DFT results

perovskite-type BaTiO₃, (111) film clamped to the lattice of SrRuO3, space group R3m, pseudocubic axes a ≤ b ≤ c / r²SCAN+rVV10 (remark: this method missed its lab check; the cell is polar, so this may be a frozen ferroelectric's response; r2SCAN+rVV10 missed a lab check of how strain shifts anatase's soft mode) / soft-mode frequency along a: 192 cm-1 / soft-mode frequency along b: 192 cm-1 / soft-mode frequency along c: 192 cm-1 / soft-mode share of the ionic permittivity along a: 0.18 / soft-mode share of the ionic permittivity along b: 0.18 / soft-mode share of the ionic permittivity along c: 0.76
NaCl-type MgO with 4 Be substituted for Mg per 16 formula units, one quasi-random cell, (111) film clamped to the lattice of TiN, space group P1, pseudocubic axes a ≤ b ≤ c / PBEsol (remark: the same calculation in r2SCAN+rVV10 missed its lab check; for one orientation of the dopants; r2SCAN+rVV10 missed a lab check of how strain shifts anatase's soft mode) / soft-mode frequency along a: 379 cm-1 / soft-mode frequency along b: 379 cm-1 / soft-mode frequency along c: 416 cm-1 / soft-mode share of the ionic permittivity along a: 0.11 / soft-mode share of the ionic permittivity along b: 0.06 / soft-mode share of the ionic permittivity along c: 0.11
perovskite (SrTiO₃)_8 cell with Sc occupying 1 and Nb occupying 1 of the Ti positions, zero-stress geometry with Cm symmetry, lowest-energy atomic arrangement found, axes chosen so that a_pc ≤ b_pc ≤ c_pc / LDA (remark: the same calculation in r2SCAN+rVV10 missed its lab check; functionals give different space groups; the cell is polar, so this may be a frozen ferroelectric's response; omits the quantum motion that keeps real SrTiO3 non-polar) / soft-mode frequency along a: 128 cm-1 / soft-mode frequency along b: 24 cm-1 / soft-mode frequency along c: 24 cm-1 / soft-mode share of the ionic permittivity along a: 0.18 / soft-mode share of the ionic permittivity along b: 0.82 / soft-mode share of the ionic permittivity along c: 0.82
TiO₂:Bi (rutile, 2 Bi_Ti + 1 V_O in 12 f.u.), minimum-energy configuration among those sampled, fully optimized, Pm symmetry, axes as in undistorted rutile, ordered a ≤ b / PBEsol (remark: the same calculation in r2SCAN+rVV10 missed its lab check; the rutile cell is partly reconstructed; the rutile cell can't hold a distortion that may lower it; functionals disagree on whether it's polar; the cell is polar, so this may be a frozen ferroelectric's response; undoped rutile TiO2 comes out much too soft) / soft-mode frequency along a: 17 cm-1 / soft-mode frequency along b: 17 cm-1 / soft-mode frequency along c: 107 cm-1 / soft-mode share of the ionic permittivity along a: 0.13 / soft-mode share of the ionic permittivity along b: 0.13 / soft-mode share of the ionic permittivity along c: 0.22
TiO₂:Er (rutile, 2 Er_Ti + 1 V_O in 8 f.u.), lowest-energy ordering found, stress-free Imm2 structure, ideal rutile setting with a ≤ b / r²SCAN+rVV10 (remark: this method missed its lab check; undoped rutile TiO2 comes out much too soft) / soft-mode frequency along a: 222 cm-1 / soft-mode frequency along b: 222 cm-1 / soft-mode frequency along c: 122 cm-1 / soft-mode share of the ionic permittivity along a: 0.18 / soft-mode share of the ionic permittivity along b: 0.18 / soft-mode share of the ionic permittivity along c: 0.21
8-formula-unit SrHfO₃ perovskite supercell with 1 Mg substituted for Hf and 2 La for Sr, most stable configuration found, fully relaxed, P1 symmetry, pseudocubic a ≤ b ≤ c / PBEsol (remark: the same calculation in r2SCAN+rVV10 missed its lab check) / soft-mode frequency along a: 135 cm-1 / soft-mode frequency along b: 146 cm-1 / soft-mode frequency along c: 227 cm-1 / soft-mode share of the ionic permittivity along a: 0.12 / soft-mode share of the ionic permittivity along b: 0.12 / soft-mode share of the ionic permittivity along c: 0.10
rutile-phase TiO₂, (110) film strained 50% of the way to the lattice of RhO2, space group Cmm2, the ideal rutile cell's axes a ≤ b / LDA (remark: the same calculation in r2SCAN+rVV10 missed its lab check; functionals disagree on how polar it is; the cell is polar, so this may be a frozen ferroelectric's response; its symmetry isn't settled; r2SCAN+rVV10 missed a lab check of how strain shifts anatase's soft mode; undoped rutile TiO2 comes out much too soft) / soft-mode frequency along a: 88 cm-1 / soft-mode frequency along b: 88 cm-1 / soft-mode frequency along c: 21 cm-1 / soft-mode share of the ionic permittivity along a: 0.69 / soft-mode share of the ionic permittivity along b: 0.69 / soft-mode share of the ionic permittivity along c: 0.96
(001) superlattice composed of the perovskites SrTiO₃ and CaHfO₃, 1 and 1 cation planes in turn, stress-free, space group Pc, pseudocubic axes a ≤ b / r²SCAN+rVV10 (remark: this method missed its lab check; the cell is polar, so this may be a frozen ferroelectric's response; omits the quantum motion that keeps real SrTiO3 non-polar) / soft-mode frequency along a: 102 cm-1 / soft-mode frequency along b: 102 cm-1 / soft-mode frequency along c: 73 cm-1 / soft-mode share of the ionic permittivity along a: 0.10 / soft-mode share of the ionic permittivity along b: 0.10 / soft-mode share of the ionic permittivity along c: 0.29
Ti-site-substituted SrTiO₃ in the perovskite structure (1 Ge per 8 f.u.), R3̄, cell relaxed at zero pressure, pseudocubic frame with a ≤ b ≤ c / LDA (remark: the same calculation in r2SCAN+rVV10 missed its lab check; functionals disagree on whether it's polar; its symmetry isn't settled; omits the quantum motion that keeps real SrTiO3 non-polar) / soft-mode frequency along a: 79 cm-1 / soft-mode frequency along b: 79 cm-1 / soft-mode frequency along c: 79 cm-1 / soft-mode share of the ionic permittivity along a: 0.38 / soft-mode share of the ionic permittivity along b: 0.38 / soft-mode share of the ionic permittivity along c: 0.38
RP-structured Ca₃Zr₂O₇, (001) film at +2% biaxial strain, space group Cmc21, the ideal Ruddlesden-Popper cell's axes a ≤ b / LDA (remark: the same calculation in r2SCAN+rVV10 missed its lab check; r2SCAN+rVV10 missed a lab check of how strain shifts anatase's soft mode) / soft-mode frequency along a: 179 cm-1 / soft-mode frequency along b: 179 cm-1 / soft-mode frequency along c: 84 cm-1 / soft-mode share of the ionic permittivity along a: 0.19 / soft-mode share of the ionic permittivity along b: 0.19 / soft-mode share of the ionic permittivity along c: 0.21
rutile TiO2 with 1 La for Ti and 1 Ta for Ti in 16 formula units, lowest arrangement found, stress-free, space group P1, the ideal rutile cell's axes a ≤ b / r²SCAN+rVV10 (remark: this method missed its lab check; the rutile cell is partly reconstructed; the rutile cell can't hold a distortion that may lower it; the cell is polar, so this may be a frozen ferroelectric's response; undoped rutile TiO2 comes out much too soft) / soft-mode frequency along a: 96 cm-1 / soft-mode frequency along b: 96 cm-1 / soft-mode frequency along c: 66 cm-1 / soft-mode share of the ionic permittivity along a: 0.12 / soft-mode share of the ionic permittivity along b: 0.21 / soft-mode share of the ionic permittivity along c: 0.20
Ti-site-substituted SrTiO₃ in the perovskite structure (1 Zr per 4 f.u.), pseudomorphic (001) layer, equibiaxial strain +2%, crystal symmetry P1, pseudocubic axis convention a ≤ b / r²SCAN+rVV10 (remark: this method missed its lab check; for one orientation of the dopants; the cell is polar, so this may be a frozen ferroelectric's response; r2SCAN+rVV10 missed a lab check of how strain shifts anatase's soft mode; omits the quantum motion that keeps real SrTiO3 non-polar) / soft-mode frequency along a: 159 cm-1 / soft-mode frequency along b: 56 cm-1 / soft-mode frequency along c: 118 cm-1 / soft-mode share of the ionic permittivity along a: 0.15 / soft-mode share of the ionic permittivity along b: 0.20 / soft-mode share of the ionic permittivity along c: 0.37
Ti-site-substituted SrTiO₃ in the perovskite structure (1 Hf per 4 f.u.), pseudomorphic (001) layer, equibiaxial strain +3%, crystal symmetry P2, pseudocubic axis convention a ≤ b / r²SCAN+rVV10 (remark: this method missed its lab check; for one orientation of the dopants; the cell is polar, so this may be a frozen ferroelectric's response; r2SCAN+rVV10 missed a lab check of how strain shifts anatase's soft mode; omits the quantum motion that keeps real SrTiO3 non-polar) / soft-mode frequency along a: 64 cm-1 / soft-mode frequency along b: 64 cm-1 / soft-mode frequency along c: 38 cm-1 / soft-mode share of the ionic permittivity along a: 0.20 / soft-mode share of the ionic permittivity along b: 0.20 / soft-mode share of the ionic permittivity along c: 0.27
a (111) superlattice of perovskite SrTiO3 and BaTiO3, 3 and 1 cation planes in turn, stress-free, space group P1, pseudocubic axes a ≤ b ≤ c / LDA (remark: the same calculation in r2SCAN+rVV10 missed its lab check; the cell is polar, so this may be a frozen ferroelectric's response; omits the quantum motion that keeps real SrTiO3 non-polar) / soft-mode frequency along a: 39 cm-1 / soft-mode frequency along b: 39 cm-1 / soft-mode frequency along c: 60 cm-1 / soft-mode share of the ionic permittivity along a: 0.44 / soft-mode share of the ionic permittivity along b: 0.33 / soft-mode share of the ionic permittivity along c: 0.27
rutile-phase TiO₂, (001) thin film with 25% of the strain needed to lattice-match WO₂, I4̄ structure, referred to ideal rutile axes a ≤ b / LDA (remark: the same calculation in r2SCAN+rVV10 missed its lab check; its symmetry isn't settled; r2SCAN+rVV10 missed a lab check of how strain shifts anatase's soft mode; undoped rutile TiO2 comes out much too soft) / soft-mode frequency along a: 104 cm-1 / soft-mode frequency along b: 104 cm-1 / soft-mode frequency along c: 104 cm-1 / soft-mode share of the ionic permittivity along a: 0.26 / soft-mode share of the ionic permittivity along b: 0.26 / soft-mode share of the ionic permittivity along c: 0.99
rutile TiO2 with 2 Al for Ti and 2 F for O in 8 formula units, lowest arrangement found, stress-free, space group Cm, the ideal rutile cell's axes a ≤ b / LDA (remark: the same calculation in r2SCAN+rVV10 missed its lab check; undoped rutile TiO2 comes out much too soft) / soft-mode frequency along a: 93 cm-1 / soft-mode frequency along b: 93 cm-1 / soft-mode frequency along c: 152 cm-1 / soft-mode share of the ionic permittivity along a: 0.25 / soft-mode share of the ionic permittivity along b: 0.25 / soft-mode share of the ionic permittivity along c: 0.49